| compound | symmetry | theory | result |
|---|---|---|---|
| AuCoLa2N | P4/mmm | r2SCAN | La 5d electron count per atom (filled states) 2.1; occupied La 5d band center relative to the Fermi level -2.60 eV; La 4f electron count per atom (filled states) 0.2; occupied La 4f band center relative to the Fermi level -2.25 eV; Co 3d electron count per atom (filled states) 7.6; occupied Co 3d band center relative to the Fermi level -2.30 eV |
| Cl4O2PuRb2 | C2/m | r²SCAN+U | O 2p electron count per atom (filled states) 4.1; DOS-weighted average of E − E_VBM over occupied O 2p states -3.33 eV; Cl 3p electron count per atom (filled states) 5.5; DOS-weighted average of E − E_VBM over occupied Cl 3p states -1.06 eV |
| C9H12OS5 | P-1 | r²SCAN+rVV10 | S 3p electron count per atom (filled states) 3.9; DOS-weighted average of E − E_VBM over occupied S 3p states -2.86 eV |
| YIn3Se4 | R-3m | r²SCAN+rVV10 | Y 4d electron count per atom (filled states) 1.8; In 5s electron count per atom (filled states) 1.6; DOS-weighted average of E − E_VBM over occupied In 5s states -4.50 eV; In 5p electron count per atom (filled states) 1.2; Se 4p electron count per atom (filled states) 4.6; DOS-weighted average of E − E_VBM over occupied Se 4p states -3.53 eV |
| KNa2Ag2Br5 | C2/m | r²SCAN+rVV10 | K 3p electron count per atom (filled states) 6.0; DOS-weighted average of E − E_VBM over occupied K 3p states -12.53 eV; Ag 4d electron count per atom (filled states) 9.9; DOS-weighted average of E − E_VBM over occupied Ag 4d states -1.96 eV; Br 4p electron count per atom (filled states) 5.7; DOS-weighted average of E − E_VBM over occupied Br 4p states -2.14 eV |
| AsCoHf2 | P21/m | r2SCAN | As 4p electron count per atom (filled states) 3.8; occupied As 4p band center relative to the Fermi level -4.37 eV |
| NiPtZn2 | P4/mmm | r2SCAN | Ni 3d electron count per atom (filled states) 9.0; occupied Ni 3d band center relative to the Fermi level -1.43 eV; Pt 5d electron count per atom (filled states) 9.3; occupied Pt 5d band center relative to the Fermi level -3.63 eV; Zn 3d electron count per atom (filled states) 10; occupied Zn 3d band center relative to the Fermi level -7.44 eV |
| PS2Zr2 | R-3m | r²SCAN+rVV10 | Zr 4d electron count per atom (filled states) 2.8; P 3p electron count per atom (filled states) 3.9; occupied P 3p band center relative to the Fermi level -4.11 eV; S 3p electron count per atom (filled states) 4.5; occupied S 3p band center relative to the Fermi level -3.43 eV |
| PrBiCu2O2Se2 | P4mm | r2SCAN | Cu 3d electron count per atom (filled states) 9.8; DOS-weighted average of E − E_VBM over occupied Cu 3d states -2.00 eV; O 2p electron count per atom (filled states) 4.9; DOS-weighted average of E − E_VBM over occupied O 2p states -4.17 eV; Se 4p electron count per atom (filled states) 4.9; DOS-weighted average of E − E_VBM over occupied Se 4p states -3.52 eV |
| Bi4Ni4Ti3 | I-42m | r2SCAN | Bi 6p electron count per atom (filled states) 3.7; DOS-weighted average of E − E_VBM over occupied Bi 6p states -3.13 eV |
| ScPt2Au | I-4m2 | r2SCAN | Sc 3d electron count per atom (filled states) 1.8; occupied Sc 3d band center relative to the Fermi level -2.90 eV; Pt 5d electron count per atom (filled states) 9.1; occupied Pt 5d band center relative to the Fermi level -2.90 eV; Au 5d electron count per atom (filled states) 9.6; occupied Au 5d band center relative to the Fermi level -4.76 eV |
| KGdThTe6 | Amm2 | r²SCAN+rVV10 | Th 5f electron count per atom (filled states) 0.6; DOS-weighted average of E − E_VBM over occupied Th 5f states -1.38 eV; Te 5s electron count per atom (filled states) 1.8; DOS-weighted average of E − E_VBM over occupied Te 5s states -10.61 eV; Te 5p electron count per atom (filled states) 4.4; DOS-weighted average of E − E_VBM over occupied Te 5p states -2.18 eV |